First-principles data

| compound | case | method | remark | result |
|---|---|---|---|---|
| atomic H adsorbed on amorphous SiO2 with 4.1 F per nm² | 0.69 adsorbates per nm² | r2SCAN+rVV10 | not checked against measurements; distant slab atoms move, so it may depend on the cell's size; one small patch, and a learned potential made the glass; the surface is metastable, as it has a lower form; a bond of the surface opens | adsorption energy (negative if bound) -0.25 eV; adsorption energy (against half a free H2 molecule) 2.09 eV |
| MeOH adsorbed on Si(110), with one H on each top Si atom | coverage 0.80 per nm², intact | HSE06-D3//r2SCAN+rVV10 | not checked against measurements | adsorption energy (negative if bound) -0.21 eV |
| CH3C(O)NCH2 adsorbed on Ru(0001) | - | rev-vdW-DF2 | this method missed its lab check | adsorption energy (negative if bound) -2.92 eV; formation energy (against CH4(g), NH3(g), H2O(g) and H2(g)) 2.02 eV |
| N₂H₄ on the (110) surface of molybdenum precovered with 2.9 (CH₃)₃CN species per nm² | cell cross-section 1.75 nm^2 | optB88-vdW//rev-vdW-DF2 | the same calculation in rev-vdW-DF2 missed its lab check on clean surfaces | adsorption energy (negative if bound) -0.97 eV |